Calculated properties

We ran Tersoff (force field) on beta-cristobalite SiO2 (space group I-42d) (+1.5% biaxial strain in the (110) plane) and found that its lowest zone-center optical phonon frequency (negative if imaginary) is 138.0 cm^-1.

When Mn2SnS4 (space group Cmmm, orthorhombic) (strained +0.75% in shear between [010] and [100]) is calculated with PBEsol, the lowest zone-center optical phonon frequency (negative if imaginary) is 69.63 cm^-1.

We ran PBEsol on BeAg2TiS4 (space group I-42m, tetragonal) (-3% [100] uniaxial strain) and found that its lowest zone-center optical phonon frequency (negative if imaginary) is 43.25 cm^-1.

We ran PBEsol on NbPd4 (space group I4/m, tetragonal) ((001) biaxial strain, ε = -1%) and found that its lowest zone-center optical phonon frequency (negative if imaginary) is 140.5 cm^-1.